Simulation summary

Task: estimate the r2SCAN meta-GGA result for the Al-Mn pair (Al on Cu's site and Mn on Cu's site) in Cu (Fm-3m) (108-site supercell, 4.40 Å apart, on lattice sites 4.37 Å apart, sharing 2 host neighbours).
Answer: shortest Mn-Cu distance 2.55 Å and displacement of Mn off the lattice site 0.01 Å